## non-crystalline InGaZnO$_4$ formed by cooling at 270 kelvin per picosecond, Ga atom (bonded to 4 O; 3.96 Å from the defect) at an O vacancy (charge 0; the missing O was bonded to 1 In and 2 Zn; nearest metals Zn at 1.4 Å, In at 1.7 Å, Zn at 1.8 Å, In at 3.2 Å and Zn at 3.5 Å)
HSE06 on r²SCAN geometries results
remark: such values missed their lab check; a learned potential made the glass; the structure isn't a minimum in HSE06
quadrupole coupling C_Q of ⁷¹Ga: 20.8 MHz

## amorphous In-Ga oxide (In:Ga = 1:5), Ga atom (bonded to 4 O; to 5 O without the defect; 2.14 Å from the defect) at an O vacancy (charge +2; the missing O was bonded to 3 Ga; nearest metals Ga at 2.1 Å, Ga at 2.6 Å, Ga at 2.7 Å, Ga at 3.1 Å and Ga at 3.4 Å)
r²SCAN results
remark: such values missed their lab check; a learned potential made the glass; includes a lasting rearrangement of the glass
quadrupole coupling C_Q of ⁷¹Ga: -21.8 MHz
field-gradient asymmetry η: 0.68